First-principles data

At the r2SCAN level, a neutral C vacancy (Vac_C) (next to 6 Ta) in HfTa₂VC₃ (R3m) (28-atom supercell, elemental reference states) shows an E_form of 0.49 eV.